Computed values

Formula, Symmetry, Case, Functional, Largest atomic spin magnetic moment [μB]
tetragonal Co₂PrB₂(101) surface, #139, 9.9 Å thick film, PBEsol, 2.017
monoclinic Ti₂V₂O₇(010) surface, #12, 4.3 Å thick film, r2SCAN, 1.545